Calculated properties

Crystal & System & Method & Remark & Result \\
\hline
thermal ALD of CoSi2 on Co/Si-terminated CoSi2(110) from Co2(CO)8, then SiH3CH3 & doses: 10 Pa for 2 s then 100 Pa for 10 s, with 5 s purges & a mean-field microkinetic model on r2SCAN+rVV10//rev-vdW-DF2 (worse than guessing on published processes) & this model missed its lab check; growth from the precursor alone may be false; the model has no sink for the precursor's carbon, so any that stays limits growth; saturation is unsure, as dense layers rebuild the surface; unlimited, CVD-like growth from an endless supply of gas, with solid C favoured & net Co deposition per ALD cycle at 400 °C 0.25 atoms/nm²; net Si deposition per ALD cycle at 400 °C 0.42 atoms/nm² \\
thermal ALD of Co on Co(0001) from Co(acac)2, then AlH3(N(CH3)3) & doses: 10 Pa for 2 s then 100 Pa for 10 s, with 5 s purges, acac: acetylacetonate & a mean-field microkinetic model on rev-vdW-DF2 (worse than guessing on published processes) & this model missed its lab check; may miss an oxide, with no Hubbard U; the model has no sink for the precursor's carbon, so any that stays limits growth; saturation is unsure, as dense layers rebuild the surface; the cycles deposit an excess of the co-reactant's metal, with solid AlN favoured; the co-reactant alone keeps depositing its own metal & net Co deposition per ALD cycle at 100 °C 0.00 atoms/nm² \\
thermal ALD of CoAl on Al/Co-terminated CoAl(110) from Co(iPr-dad)2, then Al(CH3)3, then H2 & doses: 10 Pa for 2 s then 100 Pa for 10 s then 100 Pa for 10 s, with 5 s purges, iPr-dad: 1,4-diisopropyl-1,4-diazabutadiene & a mean-field microkinetic model on rev-vdW-DF2 (worse than guessing on published processes) & this model missed its lab check; the model has no sink for the precursor's carbon, so any that stays limits growth; self-limited growth, off the film's composition, with solid Al4C3 favoured & net Co deposition per ALD cycle at 300 °C 0.27 atoms/nm² \\